DFT results

At the r²SCAN level, the C_i–V_Si pair in titanium disilicide (TiSi2) [Fddd, No. 70] (with a the shortest axis and c the longest) (remark: not checked against measurements) shows a formation energy relative to that of C on Si's site of -0.18 eV, a formation energy relative to that of C's most stable site (extreme Ti-rich limit, where a native defect costs no energy) of 0.22 eV, a formation energy relative to that of C's most stable site (extreme Si-rich limit, where a native defect costs no energy) of 2.18 eV and a formation energy relative to that of C's most stable site (chemical potentials midway between their two extremes) of 1.13 eV.